Calculated properties

Within harmonic transition-state theory on optB88-vdW//rev-vdW-DF2, the reaction RuCp2* + O* → Ru(Cp)* + cyclo[CH(O)CHCHCHCH]* on Ru(10-15) precovered with 8.9 O per nm² (surface cell area 1.69 nm²) (remark: the same calculation in rev-vdW-DF2 missed its lab check on clean surfaces' barriers; the layer rearranges into a higher form than its reference, and a lower one may exist; an adsorbate's ring lies on the surface, and has nearly left its metal; the layer rearranges into a lower form than its reference; the layer has a lower arrangement that the search missed; the barrier may be far too high, as the path may not begin at the reactant's lowest pose; the search may have missed a lower arrangement of the layer; the barrier may be too low, as DFT didn't follow the whole path; a lower path may have been missed; only an estimate, as no saddle converged; may be too fast, as any rise to the separated fragments isn't counted) is found to have a lg(k_f/s⁻¹) at 200 °C, site-normalised, unit coverages of -10.5, a lg(k_f/s⁻¹) at 300 °C, site-normalised, unit coverages of -6.3 and a lg(k_f/s⁻¹) at 400 °C, site-normalised, unit coverages of -3.4.

CH3* → CH2* + H* on Al/Cu-terminated η2-CuAl(001) (axes b < c < a) was studied in harmonic transition-state theory on RPBE//rev-vdW-DF2, where its log10(k_f/s⁻¹) at 200 °C equals -6.2, its log10(k_f/s⁻¹) at 300 °C equals -3.0, its log10(k_f/s⁻¹) at 400 °C equals -0.8 and its lg(k_rev/s⁻¹) at 300 °C, site-normalised, unit coverages equals 2.2.

Within harmonic transition-state theory on RPBE//rev-vdW-DF2, the reaction Ir(EtCp)(chd)* + O* → Ir(cyclo[CH2CHCHCHCHCH])(EtCp)* + OH* on Ir(111) precovered with 5.0 O per nm² (1.61 nm² cell, chd: 1,3-cyclohexadiene) (remark: an adsorbed state may be short-lived; may be too fast, as any rise to the separated fragments isn't counted) is found to have a lg(k_f/s⁻¹) at 200 °C, site-normalised, unit coverages of 3.7, a lg(k_f/s⁻¹) at 300 °C, site-normalised, unit coverages of 5.4 and a lg(k_f/s⁻¹) at 400 °C, site-normalised, unit coverages of 6.6.

the formation of COOH* and H* from HCOOH* on the Mo(110) slab with EtCp preadsorbed at a surface density of 2.3 nm⁻² (surface cell area 1.75 nm²) was studied in harmonic transition-state theory on optB88-vdW//rev-vdW-DF2 (remark: the same calculation in rev-vdW-DF2 missed its lab check on clean surfaces' barriers; the barrier may be far too high, as the path may not begin at the reactant's lowest pose), where its log10(k_f/s⁻¹) at 200 °C equals 9.1, its log10(k_f/s⁻¹) at 300 °C equals 9.9, its log10(k_f/s⁻¹) at 400 °C equals 10.4 and its lg(k_rev/s⁻¹) at 300 °C, site-normalised, unit coverages equals 6.7.

SiClI* → SiCl* + I* on the Mo/Si-terminated (110) surface of tetragonal MoSi2 was studied in harmonic transition-state theory on rev-vdW-DF2 (remark: this method missed its lab check on barriers; no saddle, as the path falls straight to the products), where its log10(k_f/s⁻¹) at 200 °C equals 11.2, its log10(k_f/s⁻¹) at 300 °C equals 11.5, its log10(k_f/s⁻¹) at 400 °C equals 11.6 and its lg(k_rev/s⁻¹) at 300 °C, site-normalised, unit coverages equals 10.3.

the dissociation step *Hf(HBr)(NH2)Br3 → *Hf(NH2)Br3 + *HBr on the (100) facet of HfN terminated by both Hf and N was studied in harmonic transition-state theory on RPBE//rev-vdW-DF2 (remark: freeing the products takes more than this barrier; a reactant or product has no intact minimum), where its log10(k_f/s⁻¹) at 200 °C equals 12.3, its log10(k_f/s⁻¹) at 300 °C equals 12.3 and its log10(k_f/s⁻¹) at 400 °C equals 12.3.

Within harmonic transition-state theory on rev-vdW-DF2, the surface reaction TiBr2* + H* → TiBr* + HBr* on an Si/Ti-terminated C54-TiSi2(131) slab in the a < b < c axis setting (remark: this method missed its lab check on barriers; no saddle, and the path may rise further) is found to have a lg(k_f/s⁻¹) at 200 °C, site-normalised, unit coverages of -14.9, a lg(k_f/s⁻¹) at 300 °C, site-normalised, unit coverages of -9.8, a lg(k_f/s⁻¹) at 400 °C, site-normalised, unit coverages of -6.3 and a lg(k_rev/s⁻¹) at 300 °C, site-normalised, unit coverages of 10.3.

Within harmonic transition-state theory on RPBE//rev-vdW-DF2, the reaction Rh(EtCp)(chd)* + H* → Rh(chd)* + EtCpH* on Rh(211) precovered with 11.2 H per nm² (1.78 nm² cell, EtCpH: 1-ethylcyclopentadiene, chd: 1,3-cyclohexadiene) (remark: an earlier saddle may be higher; may be too fast, as any rise to the separated fragments isn't counted) is found to have a lg(k_f/s⁻¹) at 200 °C, site-normalised, unit coverages of 8.0, a lg(k_f/s⁻¹) at 300 °C, site-normalised, unit coverages of 9.1 and a lg(k_f/s⁻¹) at 400 °C, site-normalised, unit coverages of 9.9.